DFT results

BiCu₃O₂(SeO₃)₂Br [Pmmn, orthorhombic] / r²SCAN+U+rVV10 / magnitude of the spin contribution to the copper magnetic moment in the presence of SOC: 0.70 μ_B / total spin magnetic moment with spin-orbit coupling: 2.99 μB per formula unit
C26H28O4 [P-1] / HSE / calculated band-gap energy: 3.39 eV
YScHf [Cmcm, orthorhombic] / r²SCAN / Drude plasma energy ħΩ_p: 2.78 eV / root-mean-square Fermi velocity: 2.55 ×10⁵ m/s / ρ_0λ product: 17.3 ×10⁻¹⁶ Ω m² / ω_p,min: 1.87 eV / largest intraband plasma frequency: 3.26 eV / figure of merit ρλ along the optimal transport axis: 13.5 ×10⁻¹⁶ Ω m²
NH4VO2(SO4)·3H2O [P21] / HSE / calculated direct gap E_g^dir: 4.70 eV / calculated band gap with SOC: 4.68 eV